First-principles data

A two-dimensional structure of InGaSe₂ was studied in PBEsol (remark: doubtful), where its electron affinity equals 3.7 eV.
Within EAM (force field), the (10-11) surface of Cu4Al in R-3m (4.5 Å film) is found to have a surface formation energy of 1.4 J m-2.
Within PBE, TiSiO₄ in P2 (remark: doubtful) is found to have a directionally averaged hole effective mass (harmonic mean) of 2.320 m_e.
Within PBE, a neutral Si-on-Ge antisite in Si3GeSn2 in P3m1 (24-atom cell, from the pure elements) is found to have an E_f of 0.1 eV.
a (110)-oriented Fe₂CoPd surface in P4/mmm (5.7 Å thick layer) was studied in MACE-MPA-0 (machine-learned potential), where its surface formation energy equals 1.8 J m-2.
Within PBEsol, a two-dimensional structure of NbW₂S₃Se₃ is found to have a lattice parameter a of 3.274 Å, a lattice constant b of 16.97 Å and a thickness d from the bottommost to the topmost atom of 3.465 Å.
Within HSE06@PBE, a (311)-oriented Si surface (9.8-Å-thick slab passivated with hydrogen) is found to have an IP of 5.4 eV.
HfNb5N6 in P-6m2 was studied in MACE-MPA-0 (machine-learned potential), where its bulk modulus equals 343 GPa.
Within r²SCAN+D3(BJ)-ATM, a neutral vacancy on the Hf sublattice in polar orthorhombic HfO₂ in Pca2₁ (O-rich environment, 24 atoms per supercell) (remark: doubtful: it includes the strain energy of another functional's geometry) is found to have an E_f of 5.7 eV.
a (11-20)-oriented In₂GaSbAs₂ surface in P3m1 (4.4 Å thick layer) was studied in revPBE+D3(BJ) (remark: doubtful: it includes the strain energy of another functional's geometry), where its surface formation energy equals 0.6 J m-2.
Within PET-MAD-S 1.6 (machine-learned potential), the (010) surface of PdSeS in Pca21 (5.7 Å film) is found to have a surface formation energy of 0.5 J m-2.
The (010) surface of GaAl2P3 in Cc (11.7 Å film) was studied in HSE06@PBE, where its calculated band gap Eg equals 1.9 eV.
Within PBE, a (10-10)-oriented anti-CdI2-type Ta₂C surface (10.8 Å thick layer) is found to have a mean distance to the closest neighbouring atom of 2.161 Å, a z_max − z_min of the slab's atomic positions of 9.467 Å and a shortest interatomic distance of 2.105 Å.
Substitutional Ga on the Si site (site 2 of 3) in Sn₂Si₃Ge₅ in Cm (site fraction 1/9) was studied in PBE (remark: doubtful), where its ΔE_sub equals -0.2 eV.
Within LDA, substitutional Ga on the In site in Ni₄Al₃In in Im-3m (site fraction 1/4) is found to have a density of states within about 0.4 eV of the Fermi energy of 0.458 states/eV per atom.
I substituting for S in Ga4TeSSe2 in P3m1 (1 in 4) was studied in LDA (remark: doubtful), where its total spin moment per cell equals 0.001 Bohr magnetons and its highest spin magnetic moment among all atomic sites equals 0.000 Bohr magnetons.